Simulation summary

Al-on-Zn substitutional defect near the amorphous HfO2/amorphous InGaZn4O7 heterointerface, 6.8 Å from interface 1 on the amorphous InGaZn4O7 side by r2SCAN meta-GGA (remark: one site in one model; shallow levels aren't counted) → lowest-formation-energy charge state across the whole amorphous InGaZn4O7 band gap 1 e